Computed values

Compound	Case	Method	Result
first transition state in the aqueous cleavage of the In-O bond of In(OH)2(H2O)-OSi(OH)3 (a cluster model of a silicate of In) by F⁻	3 further explicit waters, etchant at 1 mol/L, a path on which the metal first binds the new group; at this point: In-F forms	B3LYP-D4/C-PCM	abs(ν_imag) 104 cm⁻¹
the transition state of the gas-phase ligand exchange Pt(acac)2 + SiH2I2 → Pt(acac)I + SiH2IOC(CH3)(CHC(CH3)(O))	singlet path; acac: acetylacetonate	ωB97X-D3(BJ)	imaginary-mode wavenumber (magnitude) 118 cm⁻¹; Hirshfeld fragment charge (first reactant) -0.11 e